With r2SCAN+rVV10, we obtain for the band of the As-H stretch of AsH2 bonded to Si (one mode per cell) at the reacting site after the step AsH3(g) → AsH2* + H* (at two bonded surface atoms (bare Si and bare Si)) on Si(110) covered with hydrogen except at the reacting site (supercell cross-section 1.3 nm²) (remark: the product may have lower forms) an ω$_{harm}$ of 2206 cm⁻¹, an anharmonic wavenumber estimated from a Morse potential of 2130 cm⁻¹ and a vibrational wavenumber in the harmonic approximation with hydrogen exchanged for deuterium of 1572 cm⁻¹.